Cs2La2TeSe3 in P3m1, +2% biaxial strain in the (11-20) plane by r2SCAN -> mean atomic volume 39.1 A^3/atom
Cu2CdSiS2Se2 in Fmm2 by OFR2 -> direction-averaged hole mass mh (harmonic mean) 0.431 m0
C5H8Cl8V2O5 in P21/c by r2SCAN+D3(BJ) -> density 2.111 g/cm³, mean nearest-neighbour distance 1.519 Å, a-axis length 8.729 Å, b-axis lattice constant 14.66 Å, lattice parameter c 13.53 Å, β (conventional cell) 104.2 °
YAuO2 in No. 194, +3% uniaxial strain along [11-20] by PBEsol -> lattice parameter c 11.87 Å, density 8.043 g/cm³, mean nearest-neighbour distance 2.068 Å, minimum first-shell distance around Y 2.258 Å, d_max from Y to its first coordination shell 2.287 Å, mean ε_trans -0.735 %
SnGeSTe in No. 6 by PBEsol -> CBM effective mass 0.28 m0
YbH4As2 in No. 141 by MS0 (remark: 4f levels left out) -> calculated band gap 2.28 eV
BaIrO2 in No. 63, +2% biaxial strain in the (010) plane by PBEsol -> near-Fermi-level density of states (DOS, window half-width ≈ 0.2 eV) 0.410 states/eV per atom, strain energy per atom 6.528 meV per atom, average in-plane normal stress (+ tensile, − compressive) 3.093 GPa
C7Cl5N in No. 7 by LDA (remark: doubtful) -> direction-averaged hole mass mh (harmonic mean) 3.144 m0